Calculated properties

We ran HSE06 on a defect pair of a C vacancy defect and an interstitial H atom in 3C-silicon carbide (F-43m) (most favourable atomic arrangement for each defect charge) (remark: not checked against measurements) and found that its lowest principal value of the elastic dipole tensor for q = +1, E_F = E_VBM (positive = expansive) is -7.9 eV, its middle eigenvalue of the elastic dipole tensor, charge state +1, E_F at the valence band maximum (positive for lattice expansion) is -1.1 eV and its maximum principal elastic dipole, charge +1, E_F − E_VBM = 0 (positive for expansion) is 12.6 eV.
We ran HSE06 on an interstitial Pd atom in wurtzite aluminum nitride (in the most stable geometry along its diffusion pathway) (remark: not checked against measurements) and found that its minimum principal component of the elastic dipole tensor for q = 0 (positive = expansive) is 20.0 eV, its median of the three elastic dipole tensor eigenvalues for the defect with charge 0 (positive when the crystal tends to expand) is 21.3 eV and its elastic dipole tensor, max. principal value (q = 0, > 0 for expansion) is 25.7 eV.
We ran r2SCAN on an interstitial Zr atom in monoclinic hafnium oxide (P21/c) (in the most stable geometry along its diffusion pathway) (remark: a rival form or path lies close; not checked against measurements) and found that its lowest principal value of the elastic dipole tensor for q = +4, E_F = E_VBM (positive = expansive) is 15.9 eV, its middle eigenvalue of the elastic dipole tensor, charge state +4, E_F at the valence band maximum (positive for lattice expansion) is 29.6 eV and its maximum principal elastic dipole, charge +4, E_F − E_VBM = 0 (positive for expansion) is 34.8 eV.
When a substitutional Cl impurity at the O site in monoclinic zirconia (P21/c) (most favourable atomic arrangement for each defect charge) is calculated with HSE06 (remark: not checked against measurements), the lowest principal value of the elastic dipole tensor for q = -1, E_F = E_VBM (positive = expansive) is 1.5 eV, the middle eigenvalue of the elastic dipole tensor, charge state -1, E_F at the valence band maximum (positive for lattice expansion) is 10.6 eV and the maximum principal elastic dipole, charge -1, E_F − E_VBM = 0 (positive for expansion) is 21.7 eV.
We ran r2SCAN on Ge on Ga's site next to a vacancy of Ga in β-Ga2O3 (C2/m) (in the lowest form on its migration path) (remark: not checked against measurements) and found that its lowest principal value of the elastic dipole tensor for q = -2, E_F = E_VBM (positive = expansive) is -13.2 eV, its middle eigenvalue of the elastic dipole tensor, charge state -2, E_F at the valence band maximum (positive for lattice expansion) is 3.4 eV and its maximum principal elastic dipole, charge -2, E_F − E_VBM = 0 (positive for expansion) is 7.2 eV.
We ran DD-r2SCAN on a substitutional Li impurity at the Al site in α-alumina (most favourable atomic arrangement for each defect charge) (remark: not checked against measurements) and found that its minimum principal component of the elastic dipole tensor for q = 0 (positive = expansive) is -3.0 eV, its median of the three elastic dipole tensor eigenvalues for the defect with charge 0 (positive when the crystal tends to expand) is 7.5 eV and its elastic dipole tensor, max. principal value (q = 0, > 0 for expansion) is 14.2 eV.
When a defect pair of a substitutional Al impurity at the In site and a substitutional C impurity at the O site in c-indium oxide (most favourable atomic arrangement for each defect charge) is calculated with DD-r2SCAN (remark: not checked against measurements), the lowest principal value of the elastic dipole tensor for q = +4, E_F = E_VBM (positive = expansive) is 10.1 eV, the middle eigenvalue of the elastic dipole tensor, charge state +4, E_F at the valence band maximum (positive for lattice expansion) is 15.2 eV and the maximum principal elastic dipole, charge +4, E_F − E_VBM = 0 (positive for expansion) is 24.5 eV.
We ran DD-r2SCAN on a defect pair of a substitutional C impurity at the N site and an interstitial O atom in β-silicon nitride (P63/m) (most favourable atomic arrangement for each defect charge) (remark: the supercell may bias an open shell's anisotropy; not checked against measurements) and found that its minimum principal component of the elastic dipole tensor for q = 0 (positive = expansive) is 4.9 eV, its median of the three elastic dipole tensor eigenvalues for the defect with charge 0 (positive when the crystal tends to expand) is 7.6 eV and its elastic dipole tensor, max. principal value (q = 0, > 0 for expansion) is 12.2 eV.
When a defect pair of substitutional Al and substitutional In in diamond cubic silicon (Fd-3m) (most favourable atomic arrangement for each defect charge) is calculated with HSE06 (remark: the pair may not be bound), the lowest principal value of the elastic dipole tensor for q = -2, E_F = E_VBM (positive = expansive) is 9.7 eV, the middle eigenvalue of the elastic dipole tensor, charge state -2, E_F at the valence band maximum (positive for lattice expansion) is 10.3 eV and the maximum principal elastic dipole, charge -2, E_F − E_VBM = 0 (positive for expansion) is 10.3 eV.
When a defect pair of an O vacancy defect and a Zr vacancy defect in HfZrO4 (HZO) (Pc) (atomically ordered alloy, global-minimum geometry for each charge state q) is calculated with HSEsol (remark: the supercell may bias an open shell's anisotropy; not checked against measurements), the lowest principal value of the elastic dipole tensor for q = -3, E_F = E_VBM (positive = expansive) is 1.4 eV, the middle eigenvalue of the elastic dipole tensor, charge state -3, E_F at the valence band maximum (positive for lattice expansion) is 12.4 eV and the maximum principal elastic dipole, charge -3, E_F − E_VBM = 0 (positive for expansion) is 15.2 eV.
We ran r2SCAN on an interstitial Fe atom in diamond (carbon) (in the most stable geometry along its diffusion pathway) (remark: a rival form or path lies close; this method missed its lab check) and found that its minimum principal component of the elastic dipole tensor for q = 0 (positive = expansive) is 18.8 eV, its median of the three elastic dipole tensor eigenvalues for the defect with charge 0 (positive when the crystal tends to expand) is 38.5 eV and its elastic dipole tensor, max. principal value (q = 0, > 0 for expansion) is 74.5 eV.
When a substitutional Be impurity at the Si site in alpha-quartz silica (most favourable atomic arrangement for each defect charge) is calculated with r2SCAN (remark: not checked against measurements), the lowest principal value of the elastic dipole tensor for q = -2, E_F = E_VBM (positive = expansive) is -2.5 eV, the middle eigenvalue of the elastic dipole tensor, charge state -2, E_F at the valence band maximum (positive for lattice expansion) is 0.0 eV and the maximum principal elastic dipole, charge -2, E_F − E_VBM = 0 (positive for expansion) is 0.5 eV.